When V2WSi6 (C222) is calculated with optB86b-vdW (remark: doubtful: it includes the strain energy of another functional's geometry), the heat of formation is -0.41 eV atom⁻¹.